According to PBEsol+SOC, tetragonal Ba-Ca-Al compound Ba2CaAl (space group P4/mmm, no. 123) (remark: doubtful: it includes the strain energy of another functional's geometry) has an E_form of -0.04 eV/atom.
At the PBEsol+SOC level, MnPdNi10 (space group C2/m) shows a mean density of states in a window of roughly ±0.4 eV centred on EF of 1.393 states/eV per atom, a maximum local spin moment of 3.306 Bohr magnetons and a maximum absolute local orbital moment of 0.045 Bohr magnetons.